Simulation summary

TlGeTaO₅ (space group Pna2₁); r²SCAN; rigidity modulus 45 GPa; Young's modulus 112 GPa
YScO3 (space group Ibca); r²SCAN; total magnetic moment per atom 0.00 Bohr magnetons per atom
Sn₃W₂O₉ (space group P1̄), (010) surface plane; r²SCAN; surface energy 0.25 J/m²
SrRhIrP2 (space group P3221); r²SCAN; enthalpy of formation -1.08 eV per atom
CaThH₄ (space group P4/mmm); PBEsol; total magnetic moment per atom 0.00 Bohr magnetons per atom
Te₂S (space group C2); r²SCAN; total magnetic moment per atom 0.00 Bohr magnetons per atom
InAsTe (space group Pnma); rev-vdW-DF2; volume per atom 30.2 Å³ per atom
ZnInPS (space group R3m); r2SCAN+rVV10; total magnetic moment per atom 0.00 Bohr magnetons per atom